r2SCAN gives CaGe₃Pt (No. 107) a V/N of 20 Å3/atom.
r2SCAN gives Fe₂Ge₄LaY (No. 6) a V/N of 19 Å3/atom.
r2SCAN+U+rVV10 predicts that H₂I₇Mn₂ (No. 1) has a V/N of 32 Å3/atom.
r2SCAN predicts that Ca₃Pt₂Zn₄ (No. 12) has a V/N of 21 Å3/atom.